As measured, Si (Fd-3m) at ambient pressure has a smallest direct gap of 3.4 eV (300 K). When Si [#11] (at 4 GPa) is calculated with r2SCAN0, the calculated minimum direct band gap is 1.540 eV.
We ran MN15-L on Cd2HgSeTe2 [#8] and found that its reciprocal of the direction-averaged inverse hole effective mass is 0.123 m0.
We ran optB86b-vdW on WN [#186] and found that its calculated bandgap energy is 0.00 eV.
We ran SevenNet-l3i5+D3(BJ) (machine-learned potential) on As2Se3 [#164] (+0.8% biaxial strain in the (0001) plane) (remark: without LO-TO splitting) and found that its top zone-centre optical mode is 265 1/cm.
We ran optB88-vdW on AuCl [#141] and found that its calculated bandgap energy is 1.83 eV.
When AgHTe [P21/m] (on the lattice of NaHTe) is calculated with r2SCAN50+SOC, the calculated minimum direct band gap is 3.755 eV.
We ran HSE06 hybrid DFT on Y2AsTe [#160] (remark: doubtful: it includes the strain energy of another functional's geometry) and found that its heat of formation is -1.72 eV/atom.
We ran r2SCAN meta-GGA on Y2CoPtB [P4/mmm] (-1.5% biaxial strain in the (110) plane) and found that its density of states within about 0.2 eV of the Fermi energy is 0.570 states/eV per atom, its elastic strain energy is 5.410 meV atom⁻¹ and its mean in-plane normal stress in the tension-positive convention is -3.319 GPa.